{"formula": "InPdCa2", "sg": "P4/mmm, tetragonal", "xc": "HSE", "electronic density of states near the Fermi level (within about 0.4 eV) [states/eV per atom]": 0.431}
{"formula": "BiGaSn6", "sg": "P4/mmm, tetragonal", "xc": "GAM", "electronic density of states near the Fermi level (within about 0.4 eV) [states/eV per atom]": 0.557}
{"formula": "Ga2ZnCuRh4", "sg": "P4/mmm, tetragonal", "case": "Ga-site Pb (site 2 of 2), 1-in-8 replacement", "xc": "HSEsol", "electronic density of states near the Fermi level (within about 0.4 eV) [states/eV per atom]": 0.339}
{"formula": "AgCu2", "sg": "I4/mmm", "case": "neutral Ag vacancy, 27-atom cell", "xc": "GGA-PBEsol", "electronic density of states near the Fermi level (within about 0.4 eV) [states/eV per atom]": 0.273}
{"formula": "V2Pd2C", "sg": "R-3m", "case": "neutral B interstitial, 35-atom cell", "xc": "r2SCAN+SOC", "electronic density of states near the Fermi level (within about 0.4 eV) [states/eV per atom]": 0.807}
{"formula": "VMoS4", "case": "S-site Cl (next to 2 Mo and 1 V) in a sheet, 1-in-24 replacement", "xc": "HISS", "electronic density of states near the Fermi level (within about 0.4 eV) [states/eV per atom]": 0.189}
{"formula": "NiTaSi", "sg": "Pnma, orthorhombic", "case": "neutral Ni-on-Ta antisite, supercell size: 24 atoms", "xc": "HSE", "electronic density of states near the Fermi level (within about 0.4 eV) [states/eV per atom]": 0.351}
{"formula": "RuTiSr3O7", "sg": "I4mm, tetragonal", "xc": "EV93", "electronic density of states near the Fermi level (within about 0.4 eV) [states/eV per atom]": 0.259, "maximum local spin moment [μB]": 0.939}
{"formula": "SnAlRu3Y", "sg": "P-6m2, hexagonal", "case": "Al-site Cd, 1-in-6 replacement", "xc": "EV93", "electronic density of states near the Fermi level (within about 0.4 eV) [states/eV per atom]": 1.168}
{"formula": "NbWIr6", "sg": "P-6m2", "xc": "r2SCAN+rVV10", "electronic density of states near the Fermi level (within about 0.4 eV) [states/eV per atom]": 0.444}
{"formula": "AgRh4La2As3", "sg": "P-4m2, tetragonal", "case": "neutral Rh vacancy (site 2 of 3), supercell size: 30 atoms", "xc": "HSE", "electronic density of states near the Fermi level (within about 0.4 eV) [states/eV per atom]": 0.390}
{"formula": "hexagonal YSi2", "case": "Si-site Mg, 1-in-16 replacement", "xc": "HSE", "electronic density of states near the Fermi level (within about 0.4 eV) [states/eV per atom]": 0.409}
{"formula": "VIn2MgO6", "sg": "R3, rhombohedral", "case": "neutral vanadium-on-Mg antisite, supercell size: 40 atoms", "xc": "LDA", "electronic density of states near the Fermi level (within about 0.4 eV) [states/eV per atom]": 0.403, "degree of spin polarisation around E_F [%]": 98.69, "cell spin magnetic moment [μB]": 7, "maximum local spin moment [μB]": 1.613}
{"formula": "Ru6NbTa2Ti3", "sg": "I4mm, tetragonal", "case": "neutral Ti-on-Ru antisite (site 2 of 3), supercell size: 24 atoms", "xc": "HSE", "electronic density of states near the Fermi level (within about 0.4 eV) [states/eV per atom]": 0.346}
{"formula": "MoNb2Zr3N6", "sg": "P-6m2, hexagonal", "case": "neutral N vacancy (site 2 of 3), supercell size: 48 atoms", "xc": "GGA-PBEsol", "electronic density of states near the Fermi level (within about 0.4 eV) [states/eV per atom]": 0.453}
{"formula": "Ga5MoSc2", "sg": "I4mm, tetragonal", "case": "neutral Sc vacancy, supercell size: 32 atoms", "xc": "GGA-PBEsol", "electronic density of states near the Fermi level (within about 0.4 eV) [states/eV per atom]": 0.415}
{"formula": "alpha-Ti3C2Si", "xc": "r²SCAN", "electronic density of states near the Fermi level (within about 0.4 eV) [states/eV per atom]": 0.303}
{"formula": "Ti4La3O12", "sg": "Amm2, orthorhombic", "case": "neutral H interstitial defect, supercell size: 38 atoms", "xc": "r2SCAN+D3(BJ)", "electronic density of states near the Fermi level (within about 0.4 eV) [states/eV per atom]": 0.298}
{"formula": "V6IrGa", "sg": "Pm-3", "xc": "MVS", "electronic density of states near the Fermi level (within about 0.4 eV) [states/eV per atom]": 0.888}
{"formula": "VTiCSi", "sg": "Pmm2, orthorhombic", "case": "neutral vanadium-on-Ti antisite (12-fold site), supercell size: 32 atoms", "xc": "HSE12s", "electronic density of states near the Fermi level (within about 0.4 eV) [states/eV per atom]": 0.430}
{"formula": "Cd5Sc6Si", "sg": "Cmmm, orthorhombic", "xc": "GGA-PBEsol", "electronic density of states near the Fermi level (within about 0.4 eV) [states/eV per atom]": 0.830}
{"formula": "BiPtBaO6", "sg": "P312, trigonal", "case": "neutral native O interstitial, supercell size: 27 atoms", "xc": "HSE", "electronic density of states near the Fermi level (within about 0.4 eV) [states/eV per atom]": 0.383}
{"formula": "Hf3Zr2Se7Te3", "sg": "P3m1", "case": "P substituting for Se (site 6 of 7), 1 in 21", "xc": "r2SCAN+D3(BJ)", "electronic density of states near the Fermi level (within about 0.4 eV) [states/eV per atom]": 0.149}
{"formula": "AgRbBr3", "sg": "I4/m, tetragonal", "case": "neutral O interstitial defect, supercell size: 30 atoms", "xc": "GGA-PBEsol", "electronic density of states near the Fermi level (within about 0.4 eV) [states/eV per atom]": 0.266}